DFT results

The reaction O-[C4H12NSi]* + Zr(NMe2)4 → O-Zr(NMe2)3* + [C4H12NSi]NMe2* (Zr(NMe2)4 = tetrakis(dimethylamido)zirconium) at a full inhibitor layer of bis(dimethylamino)dimethylsilane (bound by SiMe2(NMe2)2 + H* → SiC4H12N* + C2H7N; 2.3 per nm²), less one molecule per cell, on hydroxylated m-ZrO₂(1̄11) surface (4.5 bridging OH/nm²) (1.33 nm² cell) was studied in rev-vdW-DF2//r²SCAN+rVV10 (remark: not checked against measurements; other bonds change too), where its reaction energy (from the separated reactants to the adsorbed products) equals 0.66 eV.